Computed values

Q: What does PBEsol give for KIrS₂ [P3m1, trigonal]?
A: The volume is 21.3 Å³ per atom.

Q: What does AK13 give for ordered Cs₂AuSb₀.₅P₀.₅ [Amm2, orthorhombic]?
A: The mean electronic relative permittivity is 5.188 and the long-wavelength refractive index (mean over directions) is 2.278.

Q: What does r2SCAN give for Mo₂CuAl₅ [P4/mmm, tetragonal] (remark: doubtful)?
A: The resistivity at 300 K is 24.3 μΩ cm.

Task: estimate the PET-MAD-S 1.6 (machine-learned potential) result for Sc3HfZr2Ni6 [C2/m] (+1% biaxial strain in the (001) plane).
Answer: volume 16.0 Å³ per atom